Calculated properties

Compound; Symmetry; System; Method; Remark; Result
BaSbAs2; C2/m; at 1 GPa; HSE06; -; density of states within about 0.2 eV of the Fermi level 0.023 states/eV per atom
cubic MnPt2Ga; Fm-3m, No. 225; -; OFR2; -; "density of states within about 0.2 eV of the Fermi level 0.478 states/eV per atom; mean Fermi velocity 6.733 10⁵ m/s; spin polarisation near the Fermi level -15.73 %; largest spin moment on one atom 3.836 μB"
tetragonal Li2CuCl3; I4/mmm, No. 139; -; TASK; -; calculated smallest direct gap 3.216 eV
triclinic C6H8Tl2O4; P-1, No. 2; -; r2SCAN+D3(BJ); without LO-TO splitting; highest zone-center phonon frequency 3330 cm⁻¹
tetragonal Ga2AlP2As; I4/mmm, No. 139; -; GFN1-xTB (tight binding); without LO-TO splitting; highest zone-center phonon frequency 242 cm⁻¹
Ni4CuAl3; P4/mmm; -; PET-OMat-S (machine-learned potential); -; "shear modulus (Hill average) 44.67 GPa; Young's modulus (Hill average) 122.8 GPa; elastic constant C11 276.0 GPa; elastic constant C12 55.18 GPa; elastic constant C13 160.2 GPa; elastic constant C33 166.2 GPa"
cubic TaRu4Au; F-43m, No. 216; cell parameters taken from TaFe4Au; HSE06; -; bulk modulus 389 GPa
monoclinic C8H10N2; P21/c, No. 14; -; HSE06+D3(BJ); -; calculated band gap 7.75 eV